r2SCAN+rVV10 gives a C atom (in a molecule with no bond to the surface; bonded to H, 2 C and Hf; one of 8 alike) of intact adsorbed Hf(MeCp)2Me(OMe) on a-SiO₂ with OH coverage of 4.1 nm⁻² (adsorbed at a surface density of 0.69 × 10¹⁴ per cm²) (remark: one small patch, and a learned potential made the glass; the surface is metastable, as it has a lower form) a d_C-H of 1.08 angstrom, a C-C bond length (min) of 1.41 angstrom, a C-C bond length (max) of 1.42 angstrom, a d_C-Hf of 2.55 angstrom and a perpendicular height above the outermost heavy atom of the adsorbate-free substrate of 1.3 angstrom.